First-principles data

[DFT-r2SCAN] CaLa2Ru in C2/m: formation energy from the elements = -0.21 eV per atom
[DFT-r2SCAN] LiLaMg₂Ge₂ in P3̄m1: formation energy from the elements = -0.64 eV per atom
[r²SCAN+rVV10] KYCdTe₃ in Cmcm: formation energy from the elements = -1.26 eV per atom
[DFT-r2SCAN] V₁₂AlSn₃ in Pmmm: formation energy from the elements = -0.15 eV per atom
[DFT-r2SCAN] Mg₂Co₃Ni in R3̄m: formation energy from the elements = -0.01 eV per atom
[r²SCAN+rVV10] BaZrZnAs₃ in P2₁/m: formation energy from the elements = -0.96 eV per atom
[r²SCAN+U] CsTlNpF6 in P312: formation energy from the elements = -3.29 eV per atom
[DFT-r2SCAN] LaZn₂Ga₅ in Immm: formation energy from the elements = -0.26 eV per atom
[DFT-r2SCAN] ZrNbO4F in P2221: formation energy from the elements = -3.34 eV per atom
[DFT-r2SCAN] Ti3Nb3Si2 in R32: formation energy from the elements = -0.45 eV per atom
[r²SCAN+rVV10] KNa₄Br₅ in C2/m: formation energy from the elements = -1.82 eV per atom
[DFT-r2SCAN] Mg3Ir3CuGa2 in P-62m: formation energy from the elements = -0.38 eV per atom
[r²SCAN+U] SrCu₂GaF₈ in P1̄: formation energy from the elements = -2.65 eV per atom
[r²SCAN+rVV10] Li₂Pb₂O₃ in P2₁/c: formation energy from the elements = -1.50 eV per atom
[DFT-r2SCAN] MoFe4Rh in F-43m: formation energy from the elements = 0.06 eV per atom
[DFT-r2SCAN] SrBiNpO₆ in P3̄1c: formation energy from the elements = -2.44 eV per atom
[DFT-r2SCAN] NaNpTiO₅ in C2/c: formation energy from the elements = -3.04 eV per atom
[r²SCAN+U] TlNpF₅ in Immm: formation energy from the elements = -3.32 eV per atom
[DFT-r2SCAN] K4Cd2SnGe in Amm2: formation energy from the elements = -0.25 eV per atom
[r²SCAN+rVV10] Tl₂CuICl₃ in Immm: formation energy from the elements = -0.82 eV per atom
[DFT-r2SCAN] Ca4AsS2Cl in I4/mmm: formation energy from the elements = -2.19 eV per atom
[r²SCAN+U+rVV10] CuMn5O12 in C2/m: formation energy from the elements = -1.51 eV per atom
[DFT-r2SCAN] Ba₄Au₃In in Pmm2: formation energy from the elements = -0.69 eV per atom
[r²SCAN+rVV10] Tl₃AgS₂ in C2/m: formation energy from the elements = -0.31 eV per atom